{"compound": "CsVS2O8", "space_group": "P-3", "system": "neutral interstitial H (H(i)), 36-atom simulation cell", "method": "PBEsol", "net spin magnetization integrated over the cell [Bohr magnetons]": 7, "maximum spin magnetic moment on a single atom [Bohr magnetons]": 1.849}
{"compound": "Pt8Al", "system": "slab cut parallel to the (100) plane, approximately 8 Å thick, {110} in cubic notation, with nickel replacing the outermost platinum", "method": "r2SCAN", "net magnetic moment μ [μ_B/atom]": 0.39}